DFT results

PH$_3$ on Al-terminated Ni$_2$Al$_3$(10$\bar{1}$1) was studied in rev-vdW-DF2 (remark: this method missed its lab check), where its adsorption energy (negative if bound) equals -0.73 eV.

Within vdW-DF2, CO(ads) on clean Au(111) (undissociated, 0.86 molecules/nm²) (remark: the same calculation in r2SCAN+rVV10 missed its lab check; the real surface's reconstruction is left out) is found to have an adsorption energy (negative if bound) of -0.15 eV.

Within r²SCAN+rVV10//rev-vdW-DF2, MoO$_2$I$_2$ on Mo(321) with 5.4 preadsorbed Si atoms per nm² (in-plane cell area 1.11 nm²) (remark: the same calculation in rev-vdW-DF2 missed its lab check on clean surfaces; it may split as it lands) is found to have an adsorption energy (negative if bound) of -4.97 eV.

N$_2$O adsorbed on Ru(0001) with a precoverage of 4.9 C$_2$H$_5$ nm⁻² (in-plane cell area 1.02 nm²) was studied in r²SCAN+rVV10//rev-vdW-DF2 (remark: the same calculation in rev-vdW-DF2 missed its lab check on clean surfaces; the layer has a lower arrangement that the search missed; the search may have missed a lower arrangement of the layer), where its adsorption energy (negative if bound) equals -1.50 eV.

CO on α-quartz SiO$_2$(10$\bar{1}$0) hydroxylated with 7.6 vicinal ≡Si–OH per nm² (undissociated, 0.76 molecules/nm²) was studied in r²SCAN+rVV10 (remark: this method missed its lab check), where its adsorption energy (negative if bound) equals -0.20 eV.

Within rev-vdW-DF2//r²SCAN+rVV10, CH$_4$ adsorbed on InP(100)-(2×2), ending in P dimers with one H each (undissociated, 0.72 molecules/nm²) (remark: not checked against measurements) is found to have an adsorption energy (negative if bound) of -0.17 eV.

CO2 adsorbed on Ni/Si-terminated NiSi(111) precovered with 8.6 CO per nm² (1.16 nm² cell) was studied in r²SCAN+rVV10//rev-vdW-DF2 (remark: the same calculation in rev-vdW-DF2 missed its lab check on clean surfaces; the layer rearranges into a higher form than its reference, and a lower one may exist), where its adsorption energy (negative if bound) equals -0.50 eV and its change in adsorption energy from the clean surface (positive if weaker) equals 0.57 eV.

AlH$_2$F on Al-terminated NiAl(100) was studied in optB88-vdW//rev-vdW-DF2 (remark: the same calculation in rev-vdW-DF2 missed its lab check), where its adsorption energy (negative if bound) equals -2.57 eV and its formation energy (against Al(s), HF(g) and H2(g)) equals -3.24 eV.

Within r²SCAN+rVV10, OH adsorbed on F-terminated Si(111), with one F on each top Si atom (undissociated, 0.87 molecules/nm²) (remark: not checked against measurements; an idealized termination; a bond of the surface opens) is found to have an adsorption energy (negative if bound) of -2.58 eV.

Si$_2$Cl$_6$ on fluorinated bixbyite Y$_2$O$_3$(111) (3.1 bridging F/nm²) (undissociated, 0.52 molecules/nm²) was studied in RPBE-D3//r²SCAN+rVV10 (remark: not checked against measurements; at best metastable, as a reacted form is lower in r2SCAN+rVV10), where its adsorption energy (negative if bound) equals -1.53 eV.

Within rev-vdW-DF2, Ti(N(CH3)2)2Cl2 adsorbed on Al-terminated γ-TiAl(110) precovered with 3.7 N(CH3)2 per nm² (1.37 nm² cell) (remark: this method missed its lab check on clean surfaces) is found to have an adsorption energy (negative if bound) of -0.59 eV.

Ta(NMe2)5 adsorbed on bare GaAs(110) (undissociated, 0.74 molecules/nm²) was studied in RPBE-D3//r²SCAN+rVV10 (remark: the same calculation in r2SCAN+rVV10 missed its lab check), where its adsorption energy (negative if bound) equals -0.91 eV.

Si$_2$H$_6$ adsorbed on Si-terminated CoSi$_2$(111) precovered with 4.0 (Cp) per nm² (in-plane cell area 1.49 nm²) was studied in r²SCAN+rVV10//rev-vdW-DF2 (remark: the same calculation in rev-vdW-DF2 missed its lab check on clean surfaces; the layer has a lower arrangement that the search missed), where its adsorption energy (negative if bound) equals -0.41 eV.

Within r²SCAN+rVV10, OH on a β-Si$_3$N$_4$(10$\bar{1}$0) substrate with NH$_2$ and NH areal densities of 4.5 and 4.5 nm⁻², respectively (undissociated, 0.76 molecules/nm²) (remark: not checked against measurements; at best metastable, as a reacted form is lower in r2SCAN+rVV10; a bond of the surface opens) is found to have an adsorption energy (negative if bound) of -1.22 eV.

Within RPBE//rev-vdW-DF2, H$_2$ adsorbed on Ir(211) with a precoverage of 1.8 CH$_2$CHCH$_2$ nm⁻² (in-plane cell area 1.09 nm²) (remark: the same calculation in rev-vdW-DF2 missed its lab check on clean surfaces; it may split as it lands) is found to have an adsorption energy (negative if bound) of 0.02 eV.

SiH$_3$N(CH$_3$)$_2$ on the Si-terminated (112) surface of tetragonal WSi$_2$ bearing 4.8 CH$_3$ species per nm² (in-plane cell area 1.24 nm²) was studied in optB88-vdW//rev-vdW-DF2 (remark: the same calculation in rev-vdW-DF2 missed its lab check on clean surfaces), where its adsorption energy (negative if bound) equals -0.43 eV.